Simulation summary

compound & space group & theory & result \\
\hline
Hf$_2$Au$_6$Ga & C2/m & r²SCAN & field gradient Vzz (Hf) -8.92 ×10²¹ V/m²; field gradient's asymmetry (Hf) 0.69; quadrupole coupling size (Hf) 727 MHz; highest NQR line (Hf) 148 MHz; field gradient Vzz (Ga) -2.20 ×10²¹ V/m²; field gradient's asymmetry (Ga) 0.30 \\
trirutile Cr$_2$MoO$_6$ & - & r²SCAN+U & field gradient Vzz (Cr) 0.33 ×10²¹ V/m²; field gradient's asymmetry (Cr) 0.42; quadrupole coupling size (Cr) 1.21 MHz; highest NQR line (Cr) 0.621 MHz; field gradient Vzz (Mo) 2.86 ×10²¹ V/m²; field gradient's asymmetry (Mo) 0.86 \\
RbCaBi & P4/nmm & r²SCAN+rVV10 & field gradient Vzz (Rb) -0.23 ×10²¹ V/m²; field gradient's asymmetry (Rb) 0.00; quadrupole coupling size (Rb) 0.757 MHz; highest NQR line (Rb) 0.379 MHz; field gradient Vzz (Ca) 1.40 ×10²¹ V/m²; field gradient's asymmetry (Ca) 0.00 \\
PrPt4In & F-43m & r²SCAN & field gradient Vzz (Pr) 0.00 ×10²¹ V/m²; field gradient Vzz (In) 0.00 ×10²¹ V/m² \\